Computed values

compound & space group & method & result \\
\hline
BaLaCu$_4$ & #191 & r2SCAN & mass density 6.50 g cm⁻³; ΔE vs. competing phases 30 meV atom⁻¹; cohesive energy E$_c$ 3.68 eV per atom; electronic DOS g(E$_F$) 0.63 per eV per atom \\
Ca$_2$AlSbO$_6$ & #14 & r2SCAN & mass density 4.90 g cm⁻³; ΔE vs. competing phases -12 meV atom⁻¹; cohesive energy E$_c$ 5.53 eV per atom \\
CuTcO$_4$ & #63 & r2SCAN & mass density 4.79 g cm⁻³; ΔE vs. competing phases -24 meV atom⁻¹; cohesive energy E$_c$ 4.87 eV per atom \\
Hf4N5 & C2/m & r2SCAN & mass density 11.35 g cm⁻³; cohesive energy E$_c$ 7.39 eV per atom; electronic DOS g(E$_F$) 0.178 per eV per atom \\
Pb$_{26}$BeS$_{27}$ & #160 & r²SCAN+rVV10 & mass density 7.35 g cm⁻³; ΔE vs. competing phases 24 meV atom⁻¹; cohesive energy E$_c$ 3.75 eV per atom \\
Ta$_2$W$_3$Au$_2$ & #139 & PBEsol & mass density 18.84 g cm⁻³; ΔE vs. competing phases 46 meV atom⁻¹; electronic DOS g(E$_F$) 0.55 per eV per atom \\
Li2NbNi9Zn4Sb2 & I4/mmm & r2SCAN & mass density 7.92 g cm⁻³; ΔE vs. competing phases 54 meV atom⁻¹; cohesive energy E$_c$ 3.75 eV per atom; electronic DOS g(E$_F$) 0.46 per eV per atom \\
Ta$_3$Au$_2$C$_2$H$_2$ & #166 & r2SCAN & mass density 15.46 g cm⁻³; cohesive energy E$_c$ 5.90 eV per atom; electronic DOS g(E$_F$) 0.229 per eV per atom \\
YMnFeSi$_2$ & #119 & r2SCAN & mass density 5.34 g cm⁻³; ΔE vs. competing phases 0 meV atom⁻¹; cohesive energy E$_c$ 4.88 eV per atom; electronic DOS g(E$_F$) 0.21 per eV per atom \\
Sc$_{16}$W$_7$O$_{46}$ & #12 & r²SCAN+U & mass density 5.62 g cm⁻³; ΔE vs. competing phases 46 meV atom⁻¹ \\
HfZr$_2$P & #86 & r2SCAN & mass density 8.37 g cm⁻³; ΔE vs. competing phases 20 meV atom⁻¹; cohesive energy E$_c$ 6.18 eV per atom; electronic DOS g(E$_F$) 0.65 per eV per atom \\
CuO2 & Pbca & r²SCAN+U & mass density 5.40 g cm⁻³; ΔE vs. competing phases 125 meV atom⁻¹ \\
Rb2LaCo4Ge4 & I4/mmm & r²SCAN+rVV10 & mass density 5.12 g cm⁻³; cohesive energy E$_c$ 4.07 eV per atom; electronic DOS g(E$_F$) 0.561 per eV per atom \\
BaCaMgP$_2$ & #36 & LAK & mass density 3.27 g cm⁻³; ΔE vs. competing phases -10 meV atom⁻¹ \\
LiCu4In & F-43m & r2SCAN & mass density 7.50 g cm⁻³; ΔE vs. competing phases 24 meV atom⁻¹; cohesive energy E$_c$ 3.36 eV per atom; electronic DOS g(E$_F$) 0.39 per eV per atom \\
Ti$_{10}$Si$_3$B$_{17}$ & #63 & PBEsol & mass density 4.51 g cm⁻³; ΔE vs. competing phases 34 meV atom⁻¹; electronic DOS g(E$_F$) 0.17 per eV per atom \\